Computed values

Task: estimate the transition-state theory on rev-vdW-DF2//r2SCAN+rVV10 result for MoOCl4 adsorbed on a full inhibitor layer of acetic acid (bound by AcOH → C2H3O2* + ½ H2; 7.4 per nm²) on clean (110) surface of tungsten (lateral cell area: 1.48 nm²) (remark: not checked against measurements; each molecule is taken to wait as the bound ion; the adsorbed precursor is ionized, so this holds only at about one per cell; with estimated vibrations).
Answer: Arrhenius activation energy for molecular desorption (400 °C) 1.72 eV, log10(k$_{des}$/s⁻¹) for molecular desorption at 250 °C 0.0, log10(k$_{des}$/s⁻¹) for molecular desorption at 400 °C 3.7 and log10(k$_{des}$/s⁻¹) for molecular desorption at 550 °C 6.0

Task: estimate the detailed balance with unit sticking on optB88-vdW//rev-vdW-DF2 result for AlH$_2$(acac) on Ni(111) (acac: acetylacetonate) (remark: the same calculation in rev-vdW-DF2 missed its lab check on binding energies; a bond is so stretched that an adsorbate may be little more than its pieces; a pose with a barely broken bond is lower; some starts fell apart, so it may be short-lived).
Answer: lg(k$_{des}$/s⁻¹) at T = 200 °C -3.3, lg(k$_{des}$/s⁻¹) at T = 300 °C 0.5 and lg(k$_{des}$/s⁻¹) at T = 400 °C 3.2

Q: What does r2SCAN+rVV10 give for vacancy-compensated Ca-doped Pca2₁ HfO$_2$, Ca on 3.12% of cation sites and vacancies on 1.56% of O sites (uniform switching through the tetragonal structure, (001) film, ε$_{biax}$ = +1%, one quasirandom Hf$_{31}$CaO$_{63}$ cell) (remark: the tetragonal structure is no minimum here, so the path may pass by others)?
A: The volume per cation at the transition state is 33.78 Å^3 and the calculated band gap E$_g$ (at the transition state) is 4.52 eV.

Task: estimate the PBEsol result for wurtzite ZnO with 33.3% Mg on the cation sublattice ((0001) film, +2% epitaxial strain, one Zn$_{32}$Mg$_{16}$O$_{48}$ SQS supercell) (remark: the same calculation in r2SCAN+rVV10 missed its lab check).
Answer: ε∞ (E ⊥ c) 4.14 and high-frequency dielectric constant parallel to the c axis 4.21

Task: estimate the rev-vdW-DF2 with HSE06 band edges result for a nitrogen interstitial (N$_\text{i}$) in 3C-silicon carbide (Δμ$_i$ = 0 for all elements, relative to the elemental phases) (remark: a lower state may be missing; not checked against measurements).
Answer: formation energy ΔE$_f$ with the Fermi level at the center of the bandgap 4.29 eV and equilibrium charge state for a mid-gap Fermi level 1 e

Task: estimate the r²SCAN result for Bi substituting for Mo at the (112) coherent twin boundary in molybdenum in Im$\bar{3}$m (remark: not checked against measurements).
Answer: E$_{seg}$ at the site nearest the fault plane, negative for binding -0.415 eV

Task: estimate the optB88-vdW//r2SCAN+rVV10 result for the reaction O-H* + MoO2Cl2 → O-MoO2Cl* + HCl at a full inhibitor layer of butylphosphonic acid (bound by BuPO3H2 + OH* → PC4H10O3* + H2O; 5.4 per nm²), less one molecule per cell, on a-Al$_2$O$_3$ slab with 7.2 surface OH per nm² (lateral cell area: 1.11 nm²) (remark: not checked against measurements; one patch of a glass that a learned potential made; the reference layer relaxed to a lower form; the slab has a lower form).
Answer: reaction energy from the separated reactants to the adsorbed products -0.29 eV and reaction energy including product desorption, relative to the separated reactants -0.87 eV

Task: estimate the rev-vdW-DF2//r2SCAN+rVV10 result for the etch step (*Si)3Si• + CH3Cl(g) → (*Si)3SiCl + CH3(g) (the dangling bond taking Cl from CH3Cl) on hydrogen-terminated silicon (111) with one Si-H bond per top-layer atom (periodic slab with a lateral area of 1.15 nm²) (remark: not checked against measurements).
Answer: reactant adsorption energy (negative if bound) -0.23 eV, energy of reaction for infinitely separated reactants and products -0.44 eV, ΔE (separated reactants → adsorbed products) -0.49 eV and energy required to desorb the volatile reaction product 0.05 eV

Task: estimate the transition-state theory on optB88-vdW//r2SCAN+rVV10 result for the reaction O-H* + Hf(MeCp)2Me(OMe) → O-Hf(MeCp)2Me* + MeOH (Hf(MeCp)2Me(OMe) = methoxo(methyl)bis(methylcyclopentadienyl)hafnium) at a full inhibitor layer of trimethoxy(propyl)silane (bound by Si(nPr)(OMe)3 + H* → SiC5H13O2* + CH4O; 2.8 per nm²), less one molecule per cell, on a-SiO$_2$ slab with 4.1 surface OH per nm² (lateral cell area 1.45 nm², under 10 Pa of gas) (remark: not checked against measurements; a spectator ligand has slipped on or left its metal; one patch of a glass that a learned potential made; the slab has a lower form; with estimated vibrations).
Answer: log10 of the reverse rate constant in s⁻¹ at 250 °C 10.8

Task: estimate the rev-vdW-DF2 result for atomic Al adsorbed on Al-terminated θ-CuAl2(001) precovered with 10.9 O per nm² (simulation cell of 1.46 nm² in the surface plane) (remark: this method missed its lab check on clean surfaces; the surface itself rearranges; the layer has a lower arrangement that the search missed; may include a further rebuilding of the surface).
Answer: E$_f$ vs. bulk Al -0.78 eV and change in E$_{ads}$ with respect to the pristine surface (positive = less strongly bound) -0.85 eV

Q: What does transition-state theory on RPBE give for a single Ru adatom on Co(0001) with Pd in a quarter of its top layer (remark: not checked against measurements; the added element's arrangement is assumed)?
A: The single-path hopping rate in the most favourable direction at 25 °C is 0.011 s⁻¹, the single-path hopping rate in the most favourable direction at 100 °C is 10 s⁻¹, the single-path hopping rate in the most favourable direction at 250 °C is 24000 s⁻¹ and the single-path hopping rate in the most favourable direction at 400 °C is 1.7e+06 s⁻¹.

Q: What does one-shot HSE06 on r2SCAN+rVV10 orbitals and geometries give for a suspended 8-cation-layer-thick membrane cut parallel to the (010) plane of polar orthorhombic HfO$_2$ (Pmn2_1) (hkl relative to a 3.4 Å × 5.1 Å × 3.8 Å cell, unpassivated) (remark: not checked against measurements; it may have no barrier to the lower form; only metastable; the k-mesh can miss a band edge)?
A: The ionisation energy (mean of both faces) is 9.02 eV, the mean electron affinity of the two faces is 3.08 eV and the calculated band gap E$_g$ (counting any surface states) is 5.94 eV.

Q: What does r²SCAN give for wurtzite GaN co-doped with Mg (16.7% of cation sites) and Ti (16.7% of cation sites) ((0001) film, equibiaxial strain 0%, one SQS realization (Ga$_{32}$Mg$_8$Ti$_8$N$_{48}$), single polarization domain) (remark: not checked against measurements)?
A: The elastic stiffness C$_{11}$ is 302 GPa, the elastic stiffness C$_{12}$ is 129 GPa, the elastic stiffness C$_{13}$ is 107 GPa, the elastic stiffness C$_{33}$ is 290 GPa and the elastic stiffness C$_{44}$ is 82 GPa.

Q: What does RPBE give for Ag self-diffusion along the Σ17 (410)[001] symmetric tilt grain boundary in fcc Ag (remark: the same calculation in r2SCAN missed its lab check)?
A: The Q along [001] (formation + migration) is 0.22 eV and the Q along [1$\bar{4}$0] (formation + migration) is 0.62 eV.

Q: What does DD-PBE0 give for interstitial molecular O$_2$ in amorphous In-Ga-Zn-O with In:Ga:Zn of 2:1:3 (adjacent to a void, where the 0 charge state is a spin-triplet O$_2$ molecule with one O coordinated to Zn at 2.15 Å and the other to no cation, E$_F$ at the conduction band edge, with respect to gaseous O$_2$) (remark: a learned potential made the glass; not checked against measurements, and a related check on crystals missed; without dispersion; one site in one model)?
A: The defect formation energy, q = 0 is 1.49 eV, the defect formation energy, q = -1 is 0.44 eV and the defect formation energy, q = -2 is 0.13 eV.

Q: What does r²SCAN give for In2O3 (Ia-3) with La on 6.25% of the In sites (1.9×10²¹ cm⁻³) (periodic array of neutral dopants, site beside 6 O, at the undoped r2SCAN lattice, site symmetry 2, no spin-orbit coupling) (remark: not checked against measurements; another form is close in energy, and other methods may prefer it)?
A: The doping-induced shift of the lowest VBM-derived level is -0.142 eV, the lowest-sublevel spectral weight of the split valence band edge E$_v$ is 19 %, the valence band edge shift due to doping (second split component from the bottom) is -0.058 eV, the share of the valence-band-edge spectral weight in the second-lowest split level is 36 %, the shift on doping of the third-lowest level into which the valence band edge splits is 0.009 eV and the spectral weight of the third-lowest level into which the valence band edge splits is 38 %.

Task: estimate the RPBE ΔSCF on r2SCAN+rVV10 geometries result for an F atom (in F3S; bonded to S; one of 3 alike) of reacted SF6 (split into F3S (on Ir) and 3 × F (on Ir)) on bare Ir(111) (coverage 0.98 per nm²) (remark: not checked against measurements; other products may be lower).
Answer: F 1s binding energy plus the adsorbate-free surface's work function minus the 1s binding energy of F bonded to S in gaseous SF$_6$ -2.82 eV

Task: estimate the optB88-vdW//r2SCAN+rVV10 result for the reaction PH3 → PH2* + H* (with the H going to the surface's N or O, opening one of the surface's Si-N bonds) on a-Si$_2$N$_2$O (NH$_2$: 1.7 nm⁻², OH: 3.4 nm⁻², NH: 3.4 nm⁻²) (lateral cell area: 1.18 nm²) (remark: not checked against measurements; its edge-sharing tetrahedra may be unusually reactive; one patch of a glass that a learned potential made; the slab has a lower form).
Answer: reaction energy from the separated reactants to the adsorbed products 0.11 eV

Q: What does transition-state theory on r2SCAN+rVV10 give for dicarbonyl(methylcyclopentadienyl)(nitrosyl)molybdenum adsorbed on a-TiO$_2$ slab with 4.1 surface OH per nm² (lateral cell area: 1.46 nm²) (remark: not checked against measurements; one patch of a glass that a learned potential made)?
A: The Arrhenius activation energy for molecular desorption (250 °C) is 0.90 eV, the log10 of the pre-exponential for desorption of the adsorbed molecule without reaction, in s⁻¹, at 250 °C is 18.2, the log10(k$_{des}$/s⁻¹) for molecular desorption at 150 °C is 7.4, the log10(k$_{des}$/s⁻¹) for molecular desorption at 250 °C is 9.5, the log10(k$_{des}$/s⁻¹) for molecular desorption at 350 °C is 10.9 and the log10(k$_{des}$/s⁻¹) for molecular desorption at 450 °C is 11.9.

Q: What does r2SCAN-D4//ωB97X-D3(BJ) give for gaseous GeHBr (name: bromogermylene) (remark: this method's mean absolute error is over its lab check's limit)?
A: The vertical IP is 9.26 eV.

Task: estimate the PBEsol on HSE06 geometries result for C on N's site next to C on N's site in β-Si3N4 in P63/m (charge -1, spin 1/2, on the N site with 3 Si at a mean 1.73 Å and the N site with 3 Si at a mean 1.73 Å, about C3h symmetry) (remark: this charge is never the stable one).
Answer: sum of C atomic spin populations 0.76 electrons, sum of N atomic spin populations 0.13 electrons and sum of Si atomic spin populations 0.11 electrons

Q: What does PBE0-D3(BJ)//ωB97X-D3(BJ) give for the gas-phase ion-pair formation e⁻ + BMe(OMe) → BMe⁺ + OCH3⁻ + e⁻ (remark: not checked against measurements)?
A: The thermochemical threshold E$_{th}$(0 K) is 11.96 eV.

Task: estimate the transition-state theory on r2SCAN+rVV10 result for the reaction MoO2Br2 → MoO2Br* + Br* on hydroxylated ZrO$_2$($\bar{1}$11) in the monoclinic phase, with 4.5 bridging OH/nm² (lateral cell area 1.33 nm², under 10 Pa of gas) (remark: this method missed its lab check on sticking probabilities; an approximate top, which may be no true saddle; an unconfirmed saddle; includes a rearrangement of the surface; the adsorbed molecule has a nearly broken bond; the product can fall back, so it assumes a further step that takes 1 s; with estimated vibrations).
Answer: log10 of the net turnover frequency in s⁻¹ at 150 °C, neglecting competing reactions -0.6, log10 of the net turnover frequency in s⁻¹ at 250 °C, neglecting competing reactions -0.6, log10 of the net turnover frequency in s⁻¹ at 350 °C, neglecting competing reactions -0.5 and log10 of the net turnover frequency in s⁻¹ at 450 °C, neglecting competing reactions -0.5

Task: estimate the HSE06 result for Mg-doped m-HfO$_2$ (P21/c), 6.25 cat% Mg, with 3.12% compensating O vacancies (0 GPa, Hf$_{30}$Mg$_2$O$_{62}$ quasirandom supercell, single configuration) (remark: not checked against measurements).
Answer: ⟨ε$_∞$⟩ 4.15

Q: What does r²SCAN give for a free-standing 1.41 nm thick (110) film of Nb in Im-3m (6 atomic layers) (remark: not checked against measurements)?
A: The formation energy per atom relative to the parent bulk crystal at 0 K is 0.356 eV per atom and the excess energy normalized by the nominal surface area at 0 K is 2.20 J/m^2.

Task: estimate the r2SCAN on HSE06 geometries result for a boron–vacancy defect pair (B$_\text{Si}$–V$_\text{Si}$) in zinc-blende Si$_{0.5}$Ge$_{0.5}$ (an ordered alloy, charge 0, spin 1/2, about Cs symmetry, nucleus: Ge with 3 Si at 2.40 to 2.41 Å, with the most spin) (remark: the isotropic part lacks core polarization).
Answer: isotropic ⁷³Ge hyperfine constant -157 MHz and uniaxial part (A∥ − A$_{iso}$)/2 of the Ge-73 hyperfine tensor -18.3 MHz

Q: What does r2SCAN+rVV10//rev-vdW-DF2 give for CH$_2$CH(CH$_2$)O* dissociation to CH$_2$CH(CH)O* + H* at the (211) surface of rhodium (remark: not checked against measurements; the slab's lower magnetic state isn't used)?
A: The reaction energy with each species adsorbed separately is -0.56 eV.

Task: estimate the LAK on r2SCAN geometries result for an O atom (bonded to 4 In; 3.72 Å from the defect) at an O vacancy (charge 0; the missing O was bonded to 3 In; nearest metals In at 1.8 Å, In at 2.3 Å, In at 2.3 Å, In at 3.1 Å and In at 3.6 Å) in amorphous InGaZnO_x (In/Ga/Zn molar ratio 10/1/1) (remark: such values missed their lab check; a learned potential made the glass; it may ionize in a larger cell; the sign means little, as η is near 1).
Answer: ¹⁷O QCC (C_Q) 2.32 MHz

Task: estimate the LAK on r2SCAN geometries result for an O atom (bonded to 1 In and 2 Ga at 1.83 to 2.22 Å) in a-InGaZnO$_4$ at a low density of 5.53 g/cm³ (sample 3, generated by quenching, no defect introduced) (remark: such values missed their lab check; a learned potential made the glass).
Answer: ¹⁷O QCC (C_Q) 4.22 MHz

Task: estimate the ωB97X-D3(BJ) result for the reactant complex of the gas-phase ligand exchange Rh(C2H4)2(acac) + BH3 → RhH(C2H4)2 + BH2OC(CH3)(CHC(CH3)(O)) (singlet; acac: acetylacetonate).
Answer: entropy change from the isolated reactants at 298 K and 1 bar -148.7 J/(mol K), additional inter-reactant C–B bond distance 1.74 Å, C–B Mayer BO (additional inter-reactant bond) 0.66 and total Hirshfeld charge of the reactant 1 fragment 0.39 e

Q: What does r²SCAN give for a Zn atom (bonded to 3 O; 3.35 Å from the defect) at interstitial H (charge +1; as a hydroxyl; nearest metals Zn at 2.4 Å, Zn at 2.6 Å, Zn at 2.6 Å, In at 2.7 Å and In at 2.8 Å) in amorphous In-Zn oxide (In:Zn = 1:2) (remark: not checked against measurements; a learned potential made the glass; without the cell's charged background, about 0.2 eV higher per unit of positive charge; with the core hole its sign may differ)?
A: The Zn 1s BE shift (initial state only) vs. mean Zn BE of the defect-free film is 0.79 eV and the Zn 1s binding energy shift in the initial-state approximation, relative to the same atom without the defect is 0.03 eV.

Task: estimate the scalar-relativistic ωB97M-V result for the Ne–Tc pair (neutral atoms, isolated) (lowest-lying state found, unrestricted orbitals) (remark: unlike r2SCAN's).
Answer: twice the total spin projection (2S_z) at 0.2 Å 1